[r²SCAN] rhombohedral Ca3Ni2O6 (R-3c): magnetization M = 0.18 μB/atom
[LDA] trigonal ordered VSe1.75S0.25 (P3m1), ferromagnetic (0001) planes stacked antiferromagnetically: magnetization M = 0.00 μB/atom
[r²SCAN+rVV10] orthorhombic CrBrI2 (Ama2) (remark: not the ground state): magnetization M = 0.75 μB/atom
[GGA-PBEsol] hexagonal ZrMn6GaSi5 (P-6m2): magnetization M = 0.70 μB/atom
[WC] cubic NbFe4Rh (F-43m), tetrahedral spin order: magnetization M = 0.00 μB/atom
[OFR2] LuVO3 perovskite, at a pressure of 5 GPa: magnetization M = 0.40 μB/atom
[PBEsol+SOC] tetragonal Mn4FePtNi4 (P4mm): magnetization M = 1.95 μB/atom
[PBEsol+U] orthorhombic EuIn2 (Imma): magnetization M = 2.40 μB/atom
[WC] tetragonal Mn2Pd3 (I4/mmm), parallel spin alignment: magnetization M = 1.78 μB/atom
[LDA] V3Si2C2N3 (R3m): magnetization M = 0.05 μB/atom
[r²SCAN] ZrCrSb (Pnma), +0.8% uniaxial strain along [010]: magnetization M = 0.00 μB/atom
[GGA-PBEsol] In2VF6 (C2/m), spins alternating (001) planes: magnetization M = 0.00 μB/atom